{"formula": "wurtzite aluminum nitride", "sg": "P6_3mc, no. 186", "case": "substitutional iron impurity at the aluminum site, defect charge +1, spin magnetic moment 4 μ_B", "xc": "r²SCAN", "d_NN(Fe–N) [Å]": 1.88, "2nd to 4th shortest Fe–N interatomic distance [Å]": 1.91}
{"formula": "beta-Si3N4", "sg": "P63/m", "case": "Fe on Si's site, charge -2, 4 unpaired electrons", "xc": "HSE", "remark": "its small supercell probably lowers the symmetry", "separation between the iron atom and each of its 3 nearest nitrogen atoms [Å]": 1.94, "longitudinal force constant Φ_L(Fe–N) for the 3 N atoms nearest to Fe [eV/Å²]": 10.1, "d(Fe–N) for the 4th nearest N atom [Å]": 1.97, "bond-stretching force constant k between Fe and its 4th closest N atom [eV/Å²]": 8.7}
{"formula": "wurtzite GaN", "sg": "P63mc", "case": "Fe on Ga's site, charge +1, 4 unpaired electrons", "xc": "GGA-PBEsol", "remark": "its small supercell probably lowers the symmetry; from a small supercell, whose images affect the defect strongly", "separation between the iron atom and each of its 3 nearest nitrogen atoms [Å]": 1.90, "d(Fe–N) for the 4th nearest N atom [Å]": 1.92}